Calculations on W3Zn (space group Pm-3n, no. 223) with HSE06 yield a volume of 15 Å³ per atom.
With PET-OMat-S (machine-learned potential), we obtain for ordered Cd0.6Hg0.4Se0.2Te0.8 (space group R3m, no. 160) a volume of 35 Å³ per atom.
With PET-OMat-S (machine-learned potential), we obtain for MgZn2O3 (space group I-4m2, no. 119) (at 6 GPa) a volume of 12 Å³ per atom.
With PBEsol, we obtain for NbV2CN2 (space group Amm2, no. 38) a volume of 9 Å³ per atom.